orthorhombic Rh3RuOs2Ba3P6 (space group No. 22) by r2SCAN+SOC -> ΔEf -1.0 eV per atom
monoclinic AlGaInN3 (space group No. 9) by r2SCAN -> cell parameter a 9.838 Å, unit-cell edge length b 5.664 Å, lattice constant c 5.269 Å
tetragonal NiV (space group No. 129), Ag_Ni, site fraction 1/16 by rMS-RPBEl -> density of states N(E) averaged over approximately EF ± 0.4 eV 0.930 states/eV per atom
ZrMnZnCu3 (space group R3m) by HSEsol -> theoretical band gap 0.0 eV
monoclinic Pt3VS4Se4 (space group No. 6), 2D form, layer count 2 by r2SCAN+D3(BJ) (remark: doubtful) -> EA 5.3 eV
SrOsO3 (space group C2/m) by MACE-MPA-0 (machine-learned potential) (remark: without LO-TO splitting) -> ω_max(Γ) 671 1/cm
orthorhombic ordered Cs0.25Rb0.75AuO (space group No. 44) by PBEsol -> ΔEf -0.8 eV per atom
rhombohedral ordered Ga0.4Al0.6 (space group No. 166) by mBEEF -> density of states N(E) averaged over approximately EF ± 0.4 eV 0.349 states/eV per atom
orthorhombic Ga2Ca2O5 (space group No. 46), Cd_Ga (4-fold site), 12.5% Cd-doped by LDA (remark: doubtful: the moment doesn't fit the electron count, so bands are partly filled on this k-mesh) -> total spin magnetic moment of the cell 0.670 μ_B, maximum atom-resolved spin moment 0.127 μ_B
tetragonal SnNi2BaSb (space group No. 129), neutral V_Ba, periodic cell with 30 atoms by optB88-vdW -> density of states N(E) averaged over approximately EF ± 0.4 eV 0.718 states/eV per atom
orthorhombic PtNa2Te2 (space group No. 36) by DD-r2SCANH -> theoretical largest energy gap near the Fermi level 1.570 eV, theoretical energy separation between the highest filled and lowest empty states 1.570 eV
(100) orthorhombic Ti5Si surface (space group No. 65), 9.8 Å thick by r2SCAN -> density of states N(E) averaged over approximately EF ± 0.2 eV 1.245 states/eV per atom
rhombohedral In3Se3S (space group No. 166) by r2SCAN -> ΔEf -0.6 eV per atom
orthorhombic InTa2Se2S2 (space group No. 44) by PET-OMAD-S (machine-learned potential) -> shear modulus (VRH average) 27.77 GPa, Hill Young's modulus EH 69.43 GPa, νH 0.250, polycrystalline P-wave velocity 3.319 km s⁻¹, polycrystalline transverse sound velocity 1.916 km s⁻¹, Debye characteristic temperature from elastic data 226.3 K
monoclinic ordered AgGaS1.5Te0.5 (space group No. 5) by HSEsol -> theoretical largest energy gap near the Fermi level 1.875 eV, theoretical energy separation between the highest filled and lowest empty states 1.875 eV
B2CS (space group I-42d) by HSE06 -> cell parameter a 4.127 Å, lattice constant c 8.170 Å, crystal density 3.136 g/cc, mean nearest-neighbor separation 1.719 Å, mean S–neighbor distance (4 nearest neighbors) 1.944 Å
cubic Al3U (space group No. 221) by MS-PBEl -> density of states N(E) averaged over approximately EF ± 0.4 eV 1.290 states/eV per atom, maximum atom-resolved spin moment 2.147 μ_B
orthorhombic FeNa2Se2 (space group No. 72), Cu_Fe, site fraction 1/6 by r2SCAN+rVV10 (remark: not the ground state) -> total spin magnetic moment of the cell 21 μ_B, maximum atom-resolved spin moment 3.490 μ_B
tetragonal Ba2F2BrI (space group No. 99), neutral H_i, periodic cell with 24 atoms by MS-B86bl -> total spin magnetic moment of the cell 1 μ_B
(001) orthorhombic Sn2RhCa surface (space group No. 63), 7.5 Å thick by HSE06 -> theoretical band gap 0.0 eV
Nb3Mo (space group P4/mmm) by PBEsol -> volume 17 Å³/atom
(11-20) trigonal Al2Ga2NP3 surface (space group No. 156), 9.2 Å thick by HSE12 (remark: doubtful: it includes the strain energy of another functional's geometry) -> specific surface energy 0.4 J/m^2
(10-10) hexagonal Ag3Au2Y3 surface (space group No. 189), 6.4 Å thick by PBEsol -> density of states N(E) averaged over approximately EF ± 0.2 eV 0.720 states/eV per atom
tetragonal Pd3Pt (space group No. 139), neutral H_i, periodic cell with 32 atoms by r2SCAN+SOC -> density of states N(E) averaged over approximately EF ± 0.4 eV 1.461 states/eV per atom
Ca3PtAl3Sn2 (space group P-62m), (10-10) surface, 6.3 Å film by r2SCAN+SOC (remark: doubtful: it includes the strain energy of another functional's geometry) -> specific surface energy 0.9 J/m^2
Zr5Sn3S (space group P63/mcm), neutral Zr-on-Sn antisite, 36-atom cell, from the pure elements by PET-MAD-S 1.6 (machine-learned potential) -> E_form 2.3 eV
triclinic Mo3TiS6Te2 (space group No. 1), neutral V_S (site 5 of 6), periodic cell with 24 atoms by rVV10 (remark: doubtful: it relaxed to a cell whose proportions differ from the given one's by over 8%) -> density of states N(E) averaged over approximately EF ± 0.4 eV 0.565 states/eV per atom
tetragonal BiSc4Sb2 (space group No. 122), Ge_Sb, site fraction 1/8 by optB88-vdW -> density of states N(E) averaged over approximately EF ± 0.4 eV 0.972 states/eV per atom
Nb3WV2C6 (space group Pm), neutral C vacancy (site 6 of 6), 24-atom cell, from the pure elements by PBEsol -> E_form 0.1 eV
rhombohedral BiAu2AgCa4 (space group No. 166) by PET-OMat-S (machine-learned potential) -> bulk modulus B0 33 GPa
Ta2W3Mo2 (space group C2/m), Ti substituting for Ta, 1 in 8 by vdW-DF3-opt1 -> density of states N(E) averaged over approximately EF ± 0.4 eV 0.613 states/eV per atom
rhombohedral Al5CuNi2 (space group No. 160), neutral V_Ni (12-fold site), periodic cell with 32 atoms by r2SCAN+rVV10 -> density of states N(E) averaged over approximately EF ± 0.4 eV 0.392 states/eV per atom